Simulation summary

With rev-vdW-DF2, we obtain for atomic H adsorbed on Ru(0001) precovered with 2.9 PF3 per nm² (1.02 nm² cell) a closest H(ads)–Ru(surf) contact of 1.90 Å.